transition-state theory on rev-vdW-DF2//r2SCAN+rVV10 run on bare (100) face of copper, HfCl4 adsorbed, 1.01 nm² slab cell, gas phase at 10 Pa (remark: this method missed its lab check on desorption) finished: log10(equilibrium coverage) of the molecularly adsorbed species at 250 °C, as a fraction of sites and with reactions neglected = -3.5
PBE0-D3(BJ) on r2SCAN+rVV10 geometries run on organosilicate glass (SiCOH) with CH2 as a quarter of its bridges (modelled as Si32C16O48H32), one Ar atom (remark: not checked against measurements; the glass is a bond-switching model) finished: 5-cell median of the bottleneck energy on the easiest permeation path through the glass, relative to the permeant in vacuum = 0.69 eV, energy barrier for diffusion along the easiest path through the glass (highest point minus lowest-energy site, median of 5 supercells) = 0.90 eV
B2GP-PLYP-D3(BJ)//ωB97X-D3(BJ) run on NbCl2 + Cl channel of gas-phase NbCl3 dissociation (remark: not checked against measurements) finished: D_0 = 4.31 eV
scalar-relativistic r2SCAN run on isolated neutral Te–La diatomic system, different orbitals for different spins, lowest state found finished: ⟨S**2⟩ at r = 2.4 Å = 0.75